Simulation summary

Within r2SCAN, gold diffusing interstitially in alpha-quartz germanium oxide in P3121 (path: the lowest for long-range travel along one line, charge +1) (remark: a rival form or path lies close; not checked against measurements) is found to have a minimum eigenvalue of ΔP_ij = P_ij(saddle) − ⟨P_ij(ground state)⟩, averaged over orientations, P being the elastic dipole tensor (positive for expansion) of -3.9 eV, an intermediate principal component of the activation elastic dipole, saddle point minus orientation-averaged ground state (positive if it expands the crystal) of 1.4 eV and a ΔP_max, largest principal elastic dipole of the transition state after subtracting the orientation-averaged ground-state dipole (positive for dilatation of the crystal) of 5.1 eV.
Within PBEsol, the gallium–vacancy pair moving on the scandium sublattice in bixbyite scandium(III) oxide (path: the lowest for long-range travel, charge -3) (remark: a rival form or path lies close; not checked against measurements) is found to have a minimum eigenvalue of ΔP_ij = P_ij(saddle) − ⟨P_ij(ground state)⟩, averaged over orientations, P being the elastic dipole tensor (positive for expansion) of -9.0 eV, an intermediate principal component of the activation elastic dipole, saddle point minus orientation-averaged ground state (positive if it expands the crystal) of -2.4 eV and a ΔP_max, largest principal elastic dipole of the transition state after subtracting the orientation-averaged ground-state dipole (positive for dilatation of the crystal) of 4.4 eV.